DFT results

compound	symmetry	system	theory	result
stannite-type CuZn2InSe4	-	-	an optimally tuned hybrid (PBE-based, with a spin-orbit correction)	calculated optimally tuned hybrid-functional separation between the lowest direct gap and the fundamental gap 0.00 eV
CaPtCu	Pnma	-	r2SCAN+rVV10	calculated energy band gap 0.00 eV
KZr5Te10	P-1	-	r2SCAN+rVV10	average volume per atom 36.9 Å3/atom
Mn16AsO31	Fmm2	-	r2SCAN+U	magnetization M 0.52 μB per atom
Co4Ir5	Immm	-	r2SCAN	G-modulus 137 GPa; Young's modulus (Y) 354 GPa
RuSi2	Cmce	-	DD-r2SCANH with spin-orbit coupling	calculated energy band gap 1.03 eV
Sc3CuO	Cmcm	-	r2SCAN	average volume per atom 16.1 Å3/atom
xifengite (Fe5Si3)	-	(11-22)-oriented surface	r2SCAN	WF 4.61 eV
Nb2O2(Se2O5)(SeO3)2	Pc	-	the study of doping limits (r2SCAN, against HSE06's band edges)	upper limit of the Fermi level under n-type doping, measured down from the CBM 0.95 eV
W2Al	P42/mnm	-	r2SCAN	G-modulus 132 GPa; Young's modulus (Y) 336 GPa
TaAlGe	Fdd2	(010) surface	r2SCAN	WF 3.93 eV
Ba2In7Ge	P-4m2	-	r2SCAN	ΔEf -0.47 eV per atom